ThCu4Si3 [P4/mmm] by r²SCAN => distance between nearest silicon atoms 2.39 angstrom, distance between the nearest copper and silicon atoms 2.40 angstrom, distance between the nearest thorium and silicon atoms 3.11 angstrom
KLuO2 [R-3m] by r²SCAN => ΔE(VB1–VB2) 0.00 eV